Compound, Symmetry, Case, Theory, Remark, Energy of substitution [eV]
delafossite CuInO2, R-3m, "Cd substituting for Cu, 1 in 7", GGA-PBE, -, 0.06
WMoSSe3, P3m1, "N substituting for S, 1 in 4", SevenNet-l3i5 (machine-learned potential), doubtful: it includes the strain energy of another functional's geometry, 2.46
Ge3Si, R3m, "Sb substituting for Ge (next to 4 Ge), 1 in 21", GGA-PBE, doubtful, 0.79
RuNiSi4, P4/mmm, "Ag substituting for Ru, 1 in 4", GGA-PBE, -, 2.21
hafnium titanium nitride (HfTiN₂), "Pmmm, no. 47", "S_N center (next to 2 Hf and 4 Ti), in-plane biaxial strain of +0.5%, (100) orientation (pseudocubic {110}), 1-in-16 substitution", GGA-PBE, doubtful: it includes the strain energy of another functional's geometry, 2.61
titanium niobium boride (TiNbB₂), "Amm2, no. 38", "Ta_Ti center, substitution level 1/7", r²SCAN+D3(BJ), -, -0.06
NbSi₂C₃, "P3m1, no. 156", "N_C center (next to 1 Nb and 3 Si), substitution level 1/12", GGA-PBEsol, -, -1.86
SiTiN2, R-3m, "Mo substituting for Ti, 1 in 7", GGA-PBE, -, 2.33
potassium bromide (KBr), "Pm3̄m, no. 221", "Te_Br center, substitution level 1/16", r²SCAN, -, 3.42
Ge₂Si, "P1̄, no. 2", "Sn_Ge center (site 3 of 4), substitution level 1/16", LAK, doubtful: it includes the strain energy of another functional's geometry, 0.50
GeSb2SeTe3, R3m, "P substituting for Se, under -1.5% of biaxial strain in the (0001) plane (on the ordered crystal's own axes), 1 in 4", r²SCAN, doubtful: it includes the strain energy of another functional's geometry, 0.92
Hf₃Ge₃N₈, "Imm2, no. 44", "O_N center (next to 2 Ge and 2 Hf), substitution level 1/16", GGA-PBE, doubtful: it includes the strain energy of another functional's geometry, -2.50
rock-salt TiN, "Fm3̄m, no. 225", "C_N center, substitution level 1/16", PET-OMAD-S (machine-learned potential), -, 1.73
rubidium manganese sulfide (Rb₂MnS₂), "Ibam, no. 72", "Bi_Mn center, substitution level 1/6", GGA-PBE, not the ground state, 1.87
sodium mercury phosphide (Na₄HgP₂), "R3̄m, no. 166", "Ge_P center, substitution level 1/8", LDA, doubtful: it includes the strain energy of another functional's geometry, 1.48
Cd3SeTe2, P3m1, "I substituting for Se (site 1 of 2), 1 in 6", GGA-PBE, doubtful: it includes the strain energy of another functional's geometry, 0.54